Calculated properties

Task: estimate the HSE result for ordered Hg₀.₂Zn₀.₈Te [I4̄].
Answer: theoretical minimum direct energy gap 1.78 eV

Q: What does r²SCAN give for KSrIrH6 [F-43m]?
A: The volumetric mass density is 4.65 g/cm3, the formation energy with respect to competing phases is -40 meV/atom and the cohesive energy per atom is 3.28 eV/atom.

Q: What does HSE give for KZnHF2 [P4/mmm]?
A: The theoretical electronic band gap is 3.49 eV.

Task: estimate the r2SCAN+rVV10, from the optical spectrum result for MgTi2B2O2 [R-3m].
Answer: intraband plasma energy ħω_p 3.54 eV